Computed values

LDA run on Sr3Hf2RuO9 in P4/mmm, on the lattice of Sr3Ti2RuO9 finished: density of states within about 0.4 eV of the Fermi energy = 0.250 states/eV per atom, max. atomic spin moment ms = 0.000 μB
GGA-PBEsol run on Cu3NiSb3As5 in Pm finished: density of states within about 0.4 eV of the Fermi energy = 0.441 states/eV per atom
GGA-PBEsol run on FeZn13 in C2/m, +1.6% biaxial strain in the (001) plane finished: density of states within about 0.4 eV of the Fermi energy = 0.282 states/eV per atom, direction-averaged in-plane stress σip (positive for tension) = 2.831 GPa
LDA run on In4Al2N3As3 in Cm finished: density of states within about 0.4 eV of the Fermi energy = 0.183 states/eV per atom
GGA-PBEsol run on trigonal Li6CdTl5 in P3m1 finished: density of states within about 0.4 eV of the Fermi energy = 0.348 states/eV per atom
GGA-PBEsol run on orthorhombic Ni4GeSi3 in Cmc2_1 finished: density of states within about 0.4 eV of the Fermi energy = 0.276 states/eV per atom
GGA-PBE run on tetragonal Pd3As in I-4 finished: density of states within about 0.4 eV of the Fermi energy = 0.434 states/eV per atom
rVV10 run on trigonal Mo3TiS5Se3 in P3m1, cell parameters taken from Hf3TiS5Se3 finished: density of states within about 0.4 eV of the Fermi energy = 0.873 states/eV per atom
LDA run on NbTi3Si8 in Pmm2, +2% uniaxial strain along [100] (remark: doubtful: the average over energy may be far from the value at the Fermi level itself, and can even change the other way) finished: density of states within about 0.4 eV of the Fermi energy = 0.347 states/eV per atom
GGA-PBEsol run on orthorhombic MgNi2P in Pnma, +1% strain along [001], no Poisson relaxation finished: density of states within about 0.4 eV of the Fermi energy = 0.387 states/eV per atom, E(ε) − E(0) = 0.791 meV per atom, applied uniaxial stress (σ > 0 for tension) = 1.893 GPa
GGA-PBEsol run on TiTaAlC in P63mc finished: density of states within about 0.4 eV of the Fermi energy = 0.336 states/eV per atom, energy difference ΔE with respect to the P-3m1 arrangement having 0% dissimilar-atom pairs = -33.29 meV per atom
GGA-PBE run on Sn2Si4C5Ge in P3m1 finished: density of states within about 0.4 eV of the Fermi energy = 0.151 states/eV per atom